DFT results

bare (110)-oriented tantalum surface, N atom (bonded to H and 2 Si, and to Ta of the surface) of intact adsorbed SiMe3(NHSiMe3), areal coverage of 0.81 per square nanometer / PBEsol ΔSCF on r2SCAN+rVV10 geometries (remark: not checked against measurements) / core-level N 1s binding-energy shift (relative to N bonded to H and 2 Si in gaseous SiMe3(NHSiMe3), after adding the adsorbate-free surface's work function) 0.61 eV
bare TiN(100) surface, N atom (in C6H14N; bonded to 2 C, and to Ti of the surface) of the adsorbed product of the step SiH3(NiPr2) → SiH3* + NiPr2*, areal coverage of 0.86 per square nanometer / RPBE ΔSCF on r2SCAN+rVV10 geometries (remark: not checked against measurements; the product may have lower forms) / ΔBE(N 1s) vs. N bonded to 2 C and Si in SiH₃(NiPr₂)(g) (adsorbate-free surface work function added) -3.35 eV
Si(100)-2×1 surface saturated with H–Si–Si–OH dimers, all oriented the same way within a row, N atom (in a molecule with no bond to the surface; bonded to 2 H and C; accepting an H bond from O, donating an H bond to O) of intact adsorbed BuNH2, areal coverage of 0.85 per square nanometer / r2SCAN ΔSCF on r2SCAN+rVV10 geometries (remark: not checked against measurements; the surface is metastable, as it has a lower form) / core-level N 1s binding-energy shift (relative to N bonded to 2 H and C in gaseous BuNH2) -1.11 eV / initial-state part of the N 1s shift (relative to N bonded to 2 H and C in gaseous BuNH2) 0.78 eV / final-state (screening) part of the N 1s shift (relative to N bonded to 2 H and C in gaseous BuNH2) -1.89 eV
amorphous Al₂O₃ surface with OH at an areal density of 7.2 nm⁻², N atom (bonded to 2 C and Hf; accepting an H bond from O; one of 4 alike) of intact adsorbed Hf(NEt2)4, areal coverage of 0.45 per square nanometer / HSE06 ΔSCF on r2SCAN+rVV10 geometries (remark: not checked against measurements; one small patch, and a learned potential made the glass; the surface is metastable, as it has a lower form; at best metastable, as a reacted form is lower) / ΔBE(N 1s) relative to N bonded to 2 C and Hf in Hf(NEt2)4(g) -0.83 eV
bare (111)-oriented rhodium surface, N atom (bonded to 2 C and Ta, and to Rh of the surface; one of 3 alike) of intact adsorbed Ta(NMe2)5, areal coverage of 1.01 per square nanometer / RPBE ΔSCF on r2SCAN+rVV10 geometries (remark: not checked against measurements; at best metastable, as a reacted form is lower) / core-level N 1s binding-energy shift (relative to N bonded to 2 C and Ta in gaseous Ta(NMe2)5, a mean over 5 such atoms, after adding the adsorbate-free surface's work function) 0.53 eV
Si(111)–Si₃N₄ interface, N atom (bonded to 3 Si at 1.74 to 1.82 Å; 3.4 Å from the defect's centre; 0.7 Å into the amorphous Si3N4 from the interface) at an N vacancy (charge -1; 1.2 Å into the amorphous Si3N4 from the interface) in a stack / PBEsol ΔSCF on HSE06 geometries (remark: atoms' shifts narrowly missed their lab check; one small model of the interface) / N 1s binding energy shift relative to the average inside the defect-free amorphous Si₃N₄ -0.92 eV / initial-state contribution to the N 1s core-level shift relative to the mean line position inside defect-free amorphous Si₃N₄ -0.18 eV / core-hole screening part of the nitrogen 1s XPS peak shift from the mean position inside the defect-free amorphous Si₃N₄ layer -0.74 eV
Si₃N₄/GaN structure with polar interfaces, N atom (bonded to 1 H at 1.02 Å and 2 Si at 1.71 to 1.75 Å; 3.2 Å from the defect's centre; 2.2 Å into the amorphous Si3N4 from the interface at the N face (000-1) of GaN) at an N vacancy (charge +3; 5.3 Å into the amorphous Si3N4 from the interface at the N face (000-1) of GaN) in a stack / r2SCAN ΔSCF on HSE06 geometries (remark: atoms' shifts narrowly missed their lab check; one small model of the interface; includes a wider rearrangement of the stack; includes this model's interface dipole) / shift in the nitrogen 1s core-electron binding energy from its mean inside the pristine GaN 1.12 eV
bare (0001)-oriented ruthenium surface, N atom (bonded to 2 C and Zr) of intact adsorbed ZrCp(NMe2)3, areal coverage of 0.99 per square nanometer / RPBE ΔSCF on r2SCAN+rVV10 geometries (remark: not checked against measurements; partly dissociated, with a bond stretched by over 18%; the hole is probably overscreened in this small cell; a charge-transfer final state, so the main line may lie higher) / core-level N 1s binding-energy shift (relative to N bonded to 2 C and Zr in gaseous ZrCp(NMe2)3, a mean over 3 such atoms, after adding the adsorbate-free surface's work function) 0.14 eV
SiO2 on Si3N4, N atom (bonded to 3 Si at 1.71 to 2.06 Å; 3.2 Å from the defect's centre; 3.2 Å into the amorphous Si3N4 from the interface) at an O vacancy (charge -1; spin moment 1 μB; 0.3 Å into the amorphous Si3N4 from the interface) in a stack / HSE06 ΔSCF (remark: atoms' shifts narrowly missed their lab check; one small model of the interface; the mean of any spin-split line; the carrier is trapped on other atoms nearby) / N 1s core-level shift (CLS) referenced to the same atom in the defect-free cell -1.55 eV
β-Si₃N₄(0001) (6.0 NH₂/nm², 6.0 NH/nm²), N atom (in C6H18HfN3; bonded to 2 C and Hf; accepting an H bond from N; one of 3 alike) of the adsorbed product of the step N-H* + HfCp(NMe2)3 → N-Hf(NMe2)3* + CpH, areal coverage of 0.67 per square nanometer / HSE06 ΔSCF on r2SCAN+rVV10 geometries (remark: not checked against measurements; the product may have lower forms) / N 1s binding-energy shift relative to gas-phase HfCp(NMe2)3 (N bonded to 2 C and Hf), averaged over 3 atoms of this kind -1.50 eV
o-phase Hf₀.₅Zr₀.₅O₂ MIM stack (TiN(111) electrodes, O excess of 5.6 atoms nm⁻²), N atom (bonded to 3 Ti at 1.93 to 2.00 Å and 1 Hf at 2.08 Å; 2.3 Å from the defect's centre; 0.7 Å outside the electrode's outer plane that the polarization points towards) at interstitial F (1.6 Å into the electrode from the electrode's outer plane that the polarization points towards) in a stack / LAK ΔSCF on r2SCAN geometries (remark: atoms' shifts narrowly missed their lab check; one small model of the interface; the oxide has a head-to-head domain wall; includes a wider rearrangement of the stack; atoms move off their sites; the defect has rebonded away from its first site) / N 1s core-level shift (CLS) referenced to the same atom in the defect-free cell -1.67 eV
bare (010) surface of NiSi (space group Pnma, b < a and b < c), N atom (bonded to 2 C and Si, and to Si of the surface) of intact adsorbed SiH3(NEt2), areal coverage of 0.89 per square nanometer / r2SCAN ΔSCF on r2SCAN+rVV10 geometries (remark: not checked against measurements; the thin slab distorts; the surface is metastable, as it has a lower form) / core-level N 1s binding-energy shift (relative to N bonded to 2 C and Si in gaseous SiH3(NEt2), after adding the adsorbate-free surface's work function) 0.61 eV / initial-state part of the N 1s shift (relative to N bonded to 2 C and Si in gaseous SiH3(NEt2), after adding the adsorbate-free surface's work function) 3.20 eV / final-state (screening) part of the N 1s shift (relative to N bonded to 2 C and Si in gaseous SiH3(NEt2), after adding the adsorbate-free surface's work function) -2.59 eV
bare Si₀.₅Ge₀.₅(100) in the p(2×2) buckled-dimer reconstruction, N atom (in C2H6N; bonded to 2 C, and to Si of the surface) of reacted HfCp(NMe2)3 (split into C9H17HfN2 (on Ge) and C2H6N (on Si)), areal coverage of 0.82 per square nanometer / PBEsol ΔSCF on r2SCAN+rVV10 geometries (remark: not checked against measurements; one random arrangement of the alloy; other products may be lower) / N 1s binding-energy shift relative to gas-phase HfCp(NMe2)3 (N bonded to 2 C and Hf), averaged over 3 atoms of this kind 0.07 eV
pseudomorphic Al₀.₂₅Ga₀.₇₅N layer on a GaN(0001) substrate, N atom (bonded to 4 Ga at 1.94 to 1.96 Å; 3.2 Å from the defect's centre; 3.5 Å into the GaN from the interface at the N face (000-1) of GaN) at an N vacancy (charge 0; spin moment 1 μB; 3.6 Å into the GaN from the interface at the N face (000-1) of GaN) in a stack / PBEsol ΔSCF on HSE06 geometries (remark: atoms' shifts narrowly missed their lab check; one small model of the interface; the alloy is an ordered stand-in; the mean of any spin-split line) / shift in the nitrogen 1s core-electron binding energy from its mean inside the pristine GaN -0.14 eV
wurtzite GaN (No. 186), rhodium interstitial (Rhᵢ), charge -1, atom: N with 3 Ga at 1.85 to 1.95 Å and 1 Rh at 2.08 Å, 2.1 Å from the defect / r2SCAN ΔSCF (remark: such values missed their lab check) / ΔE_B(N 1s) relative to the perfect crystal -1.46 eV / initial-state contribution to the N 1s core-level shift relative to the perfect crystal -1.20 eV / screening contribution to the N 1s binding-energy shift with respect to the pristine crystal -0.26 eV
hexagonal La₂O₃, zirconium–nitrogen defect pair (Zr_La–N_O), charge -2, on the O site with 6 La at 2.73 Å, atom: N with 1 Zr at 2.09 Å and 5 La at 2.69 to 3.25 Å, part of the defect / PBEsol ΔSCF on r2SCAN geometries (remark: such values missed their lab check) / N 1s XPS chemical shift vs. N on the O site (q = -1) 0.15 eV